Calculated properties

Mo Σ5(310) GB (2× cell) with C_i (site 1) + S_Mo (loose site) + S_Mo (tight site) by LDA (CP2K, on a learned potential's structure, mesh ang: 28, transmission mesh ang: 130) => specific resistance 1.331 fΩ m²